[PBE] (11-20) GaAl3P2Sb2 surface (R3m), 8.3 Å thick film: average nearest-neighbor distance ⟨d_NN⟩ = 2.477 angstrom, slab thickness d between the centres of the outermost atoms = 7.349 angstrom, minimum distance between any two atoms = 2.334 angstrom
[PBE] Na3AgTa2Sb2O12 (R3): V/N = 12.1 Å³/atom
[r2SCAN] Ta2NbC3 (P-3m1): lattice parameter a = 3.160 angstrom, c-axis length = 7.740 angstrom
[RPBE] SrZn2Ag (P4/mmm): near-Fermi-level density of states (DOS, window half-width ≈ 0.2 eV) = 0.534 states/eV per atom, average Fermi velocity = 5.157 10⁵ m/s
[PBE] (010) In3AsSb2 surface (Imm2), 6.8 Å thick film: specific surface energy = 0.39 J/m2
[rSCAN] BaSnTi2O6 (I4mm): calculated electronic band gap = 1.72 eV
[SevenNet-l3i5+D3(BJ) (machine-learned potential)] Ba3SrSn4O8 (P1): V/N = 19.2 Å³/atom
[PBEsol] B20 CoSi (P213), silicon-site aluminum (AlSi), doped with 12.5% aluminum (remark: doubtful: the moment doesn't fit the electron count, so bands are partly filled on this k-mesh): total magnetization of the cell = 0.598 μ_B, largest atomic spin magnetic moment = 0.112 μ_B
[PW91] (11-20) Ga2CO surface (P3m1), 6.6 Å thick film (remark: doubtful: it includes the strain energy of another functional's geometry): specific surface energy = 1.17 J/m2
[r2SCAN] GeSiCSn (R3m): near-Fermi-level density of states (DOS, window half-width ≈ 0.4 eV) = 0.033 states/eV per atom
[PET-MAD-S 1.6+D3(BJ) (machine-learned potential)] SnSSe (P63mc), sheet, thickness of 4 layers: cleavage energy E_cl = 0.32 J/m2
[LDA] (11-20) MgZnO2 surface (P3m1), 8.2 Å thick film: ionisation energy = 6.06 eV